Computed values

Task: estimate the SevenNet-l3i5 (machine-learned potential) result for TiWGe$_2$Si$_2$ [F222, No. 22].
Answer: lowest optical-branch frequency at the BZ center (negative for an imaginary mode) 110.8 cm⁻¹